Computed values

## gas-phase ion-pair formation e⁻ + ScH(NMe2)2 → ScH(NMe2)⁻ + NMe2⁺ (rearranged) + e⁻
B2GP-PLYP-D3(BJ)//ωB97X-D3(BJ) results
remark: not checked against measurements
thermodynamic energy threshold E_thr at 0 K: 9.06 eV

## the gas-phase dissociative electron attachment e⁻ + PMe2(NHtBu) → PMe(NHtBu) + CH3⁻
CCSD(T)//ωB97X-D3(BJ) results
remark: not checked against measurements
thermodynamic energy threshold E_thr at 0 K: 2.89 eV

## gas-phase dissociative electron attachment e⁻ + La(SiMe3)Cl2 → La(SiMe3)Cl⁻ + Cl
PBE0-D3(BJ)//ωB97X-D3(BJ) results
remark: not checked against measurements
thermodynamic energy threshold E_thr at 0 K: 4.28 eV

## gas-phase dissociative electron attachment e⁻ + Co(vtms)(CO)(NO) → Co(CO)(NO)⁻ + SiMe3(vinyl), vtms: vinyltrimethylsilane
B2GP-PLYP-D3(BJ)//ωB97X-D3(BJ) results
remark: not checked against measurements
thermodynamic energy threshold E_thr at 0 K: 0.17 eV

## the gas-phase dissociative electron attachment e⁻ + Mg(OH)(acac) → Mg(OH) + acac⁻, acac: acetylacetonato
CCSD(T)//ωB97X-D3(BJ) results
remark: not checked against measurements
thermodynamic energy threshold E_thr at 0 K: 2.47 eV

## gas-phase dissociative ionization e⁻ + GaCl2(hfac) → GaCl(hfac)⁺ + Cl + 2 e⁻, hfac: hexafluoroacetylacetonato
ωB97M-V//ωB97X-D3(BJ) results
remark: not checked against measurements
thermodynamic energy threshold E_thr at 0 K: 11.66 eV

## gas-phase dissociative ionization e⁻ + TiF2(NMe2) → TiF2 + NMe2⁺ (rearranged) + 2 e⁻
CCSD(T)//ωB97X-D3(BJ) results
remark: not checked against measurements
thermodynamic energy threshold E_thr at 0 K: 9.65 eV

## gas-phase dissociative ionization e⁻ + YH(NMe2)2 → YH(NMe2) + NMe2⁺ (rearranged) + 2 e⁻
ωB97M-V//ωB97X-D3(BJ) results
remark: not checked against measurements
thermodynamic energy threshold E_thr at 0 K: 9.48 eV

## gas-phase dissociative ionization e⁻ + Hf(NMe2)(OH)2 → Hf(OH)2 + NMe2⁺ (rearranged) + 2 e⁻
r2SCAN-D4//ωB97X-D3(BJ) results
remark: not checked against measurements
thermodynamic energy threshold E_thr at 0 K: 10.11 eV

## gas-phase electron-impact dissociative ionization TiCl₄(AsH₃) + e⁻ → Cl⁺ + TiCl₃(AsH₃) + 2e⁻
CCSD(T)//ωB97X-D3(BJ) results
remark: not checked against measurements; some of this molecule's thresholds have a large triples correction
thermodynamic energy threshold E_thr at 0 K: 16.34 eV

## the gas-phase dissociative electron attachment e⁻ + MnEt(CO)5 → Mn(CO)5⁻ + C2H5
PBE0-D3(BJ)//ωB97X-D3(BJ) results
remark: not checked against measurements; the double hybrid and the other functionals disagree
thermodynamic energy threshold E_thr at 0 K: -0.90 eV

## gas-phase dissociative ionization e⁻ + GeH3(hmds) → GeH2(hmds) + H⁺ + 2 e⁻, hmds: bis(trimethylsilyl)amido
PBE0-D3(BJ)//ωB97X-D3(BJ) results
remark: not checked against measurements
thermodynamic energy threshold E_thr at 0 K: 16.96 eV

## gas-phase electron–WCl₅(NH₂) collision process yielding the WCl₄(NH₂)⁺ fragment ion, a neutral Cl atom and 2 free electrons
CCSD(T)//ωB97X-D3(BJ) results
remark: not checked against measurements; some of this molecule's thresholds have a large triples correction
thermodynamic energy threshold E_thr at 0 K: 10.26 eV

## loss of neutral acac from Mg(OH)(acac) by dissociative electron attachment in the gas phase, forming Mg(OH)⁻, acac: acetylacetonato
ωB97M-V//ωB97X-D3(BJ) results
remark: not checked against measurements
thermodynamic energy threshold E_thr at 0 K: 4.01 eV

## gas-phase dissociative ionization e⁻ + ScCl2(NMe2) → ScCl2 + NMe2⁺ (rearranged) + 2 e⁻
CCSD(T)//ωB97X-D3(BJ) results
remark: not checked against measurements
thermodynamic energy threshold E_thr at 0 K: 10.05 eV

## the gas-phase dissociative electron attachment e⁻ + TiH(vinyl)3 → TiH(vinyl)2 + C2H3⁻
B2GP-PLYP-D3(BJ)//ωB97X-D3(BJ) results
remark: not checked against measurements
thermodynamic energy threshold E_thr at 0 K: 2.37 eV

## gas-phase dissociative ionization e⁻ + ZnMe2(OMe2) → ZnMe(OMe2)⁺ + CH3 + 2 e⁻
CCSD(T)//ωB97X-D3(BJ) results
remark: not checked against measurements
thermodynamic energy threshold E_thr at 0 K: 8.37 eV

## the gas-phase dissociative electron attachment e⁻ + SiF3(OtBu) → SiF3 + OtBu⁻
CCSD(T)//ωB97X-D3(BJ) results
remark: not checked against measurements
thermodynamic energy threshold E_thr at 0 K: 3.72 eV

## gas-phase dissociative ionization e⁻ + ScH(tBu)2 → Sc(tBu)2 + H⁺ + 2 e⁻
r2SCAN-D4//ωB97X-D3(BJ) results
remark: not checked against measurements
thermodynamic energy threshold E_thr at 0 K: 16.72 eV

## the gas-phase dissociative electron attachment e⁻ + Ti(NHMe)(NMe2)3 → Ti(NHMe)(NMe2)2⁻ + NMe2
ωB97M-V//ωB97X-D3(BJ) results
remark: not checked against measurements; a ground state's spin is unsure
thermodynamic energy threshold E_thr at 0 K: 3.26 eV

## gas-phase dissociative electron attachment e⁻ + Cu(nacnac)(C2H4) → Cu(C2H4)⁻ (as loosely held pieces) + nacnac, nacnac: N,N'-dimethyl-2,4-pentanediiminato
ωB97M-V//ωB97X-D3(BJ) results
remark: not checked against measurements
thermodynamic energy threshold E_thr at 0 K: 3.60 eV

## gas-phase dissociative ionization e⁻ + NbF5(SMe2) → NbF4(SMe2) + F⁺ + 2 e⁻
PBE0-D3(BJ)//ωB97X-D3(BJ) results
remark: not checked against measurements
thermodynamic energy threshold E_thr at 0 K: 22.66 eV

## gas-phase dissociative electron attachment e⁻ + La(NH2)(NMe2)2 → La(NH2)(NMe2)⁻ + NMe2
B2GP-PLYP-D3(BJ)//ωB97X-D3(BJ) results
remark: not checked against measurements
thermodynamic energy threshold E_thr at 0 K: 2.90 eV

## gas-phase ion-pair formation e⁻ + HfCl2(NMe2) → HfCl2⁻ + NMe2⁺ (rearranged) + e⁻
r2SCAN-D4//ωB97X-D3(BJ) results
remark: not checked against measurements
thermodynamic energy threshold E_thr at 0 K: 8.91 eV

## gas-phase dissociative ionization e⁻ + Zr(OMe)4(NCMe) → Zr(OMe)3(NCMe)⁺ + OCH3 + 2 e⁻, NCMe: acetonitrile
PBE0-D3(BJ)//ωB97X-D3(BJ) results
remark: not checked against measurements
thermodynamic energy threshold E_thr at 0 K: 8.55 eV

## the gas-phase dissociative ionization e⁻ + IrH(chd) → Ir(chd)⁺ + H + 2 e⁻, chd: 1,3-cyclohexadiene
CCSD(T)//ωB97X-D3(BJ) results
remark: not checked against measurements; some of this molecule's thresholds have a large triples correction
thermodynamic energy threshold E_thr at 0 K: 9.84 eV

## gas-phase dissociative electron attachment e⁻ + GaMe3(SMe2) → GaMe2(SMe2)⁻ (as loosely held pieces) + CH3
CCSD(T)//ωB97X-D3(BJ) results
remark: not checked against measurements
thermodynamic energy threshold E_thr at 0 K: 2.52 eV

## gas-phase dissociative electron attachment e⁻ + Co(CO)2(NO)(thf) → Co(CO)2(thf)⁻ (as loosely held pieces) + NO, thf: tetrahydrofuran
r2SCAN-D4//ωB97X-D3(BJ) results
remark: not checked against measurements; a ground state's spin is unsure
thermodynamic energy threshold E_thr at 0 K: 2.02 eV

## gas-phase dissociative electron attachment e⁻ + TiF4(NCMe) → TiF3(NCMe)⁻ (rearranged) + F, NCMe: acetonitrile
r2SCAN-D4//ωB97X-D3(BJ) results
remark: not checked against measurements
thermodynamic energy threshold E_thr at 0 K: 3.52 eV

## the gas-phase dissociative ionization e⁻ + BCl2(hmds) → BCl2⁺ + hmds + 2 e⁻, hmds: bis(trimethylsilyl)amido
r2SCAN-D4//ωB97X-D3(BJ) results
remark: not checked against measurements
thermodynamic energy threshold E_thr at 0 K: 12.69 eV

## gas-phase dissociative electron attachment e⁻ + La(NMe2)3 → La(NMe2)2⁻ + NMe2
B2GP-PLYP-D3(BJ)//ωB97X-D3(BJ) results
remark: not checked against measurements
thermodynamic energy threshold E_thr at 0 K: 2.85 eV

## the gas-phase dissociative ionization e⁻ + Pd(OH)(dmap) → Pd(dmap) + OH⁺ + 2 e⁻, dmap: 1-dimethylamino-2-propoxo
ωB97M-V//ωB97X-D3(BJ) results
remark: not checked against measurements
thermodynamic energy threshold E_thr at 0 K: 15.82 eV